First-principles data

L10 PtPd (No. 123) (on the lattice of MnPd) was studied in mBEEF, where its N(E) within ~0.4 eV of E_F equals 1.091 states/eV per atom.
Within HSE, LuScIn4S8 (C2/m) (-1% biaxial strain in the (010) plane) is found to have a N(E) within ~0.4 eV of E_F of 0.336 states/eV per atom, an E(ε) − E(0) of 1.026 meV atom⁻¹ and a mean in-plane stress σ_∥ (positive = tensile) of -0.745 GPa.
Within r²SCAN, PtPbSe (No. 29) (on the lattice of PtSnSe) is found to have a N(E) within ~0.4 eV of E_F of 0.144 states/eV per atom.
Y6BiO12 (R-3) (-2.4% uniaxial strain along [0001], other dimensions held) was studied in LDA, where its N(E) within ~0.4 eV of E_F equals 0.556 states/eV per atom.
Within r²SCAN, CoCu7 (No. 69) is found to have a N(E) within ~0.4 eV of E_F of 0.359 states/eV per atom, a maximum zone-centre phonon frequency ω_max of the modelled cell of 268.2 cm^-1 and a maximum site-projected spin moment of 1.904 μB.
Within rVV10, Ge2SSeTe2 (No. 156) is found to have a N(E) within ~0.4 eV of E_F of 0.597 states/eV per atom.
Within LDA, Co2Al2PbSi (No. 74) is found to have a N(E) within ~0.4 eV of E_F of 0.546 states/eV per atom, an electron spin polarization in an energy window around E_F of 0.57 % and a maximum site-projected spin moment of 0.354 μB.
Within LDA, TiTa2Ge6 (No. 21) is found to have a N(E) within ~0.4 eV of E_F of 0.320 states/eV per atom.
Within OFR2, WC-type VN is found to have a N(E) within ~0.4 eV of E_F of 0.213 states/eV per atom.
Zr2ZnIn (No. 123) was studied in LDA, where its N(E) within ~0.4 eV of E_F equals 0.844 states/eV per atom.
Within AM05, V6Mo3MnCr2 (Cmmm) (+2.4% uniaxial strain along [010]) is found to have a N(E) within ~0.4 eV of E_F of 0.791 states/eV per atom.
Within LDA (VWN), Ba2Cd2Au4ZnAg (C222) is found to have a N(E) within ~0.4 eV of E_F of 0.411 states/eV per atom.
Within LDA, LaPd2Pt2Ag (No. 44) is found to have a N(E) within ~0.4 eV of E_F of 0.646 states/eV per atom.
HfCo2Au (P4/mmm) was studied in HSE, where its N(E) within ~0.4 eV of E_F equals 0.429 states/eV per atom, its electron spin polarization in an energy window around E_F equals -22.42 % and its maximum site-projected spin moment equals 1.504 μB.
Within GGA-PBEsol, La4SnPb3O4 (No. 107) (remark: doubtful) is found to have a N(E) within ~0.4 eV of E_F of 0.299 states/eV per atom.
V4Rh4ZnIn3 (I4mm) was studied in r²SCAN (remark: doubtful), where its N(E) within ~0.4 eV of E_F equals 0.724 states/eV per atom.